1. ScPd$_4$Sn [C2/m]: r2SCAN ε″ (interband, 0.5 eV) 54, ε″ (interband, 0.75 eV) 44, ε″ (interband, 1 eV) 40, ε″ (interband, 1.25 eV) 25, ε″ (interband, 1.5 eV) 24, ε″ (interband, 2 eV) 17
2. Al$_2$CrS$_4$ [Fd$\bar{3}$m]: r2SCAN ε″ (interband, 3 eV) 1.7, ε″ (interband, 5 eV) 7.8
3. Mg5Ag [P4/mmm]: r2SCAN ε″ (interband, 3 eV) 2.7, ε″ (interband, 5 eV) 0.67
4. AgTe [C2/m]: r²SCAN+rVV10 ε″ (interband, 3 eV) 9.7, ε″ (interband, 5 eV) 8.2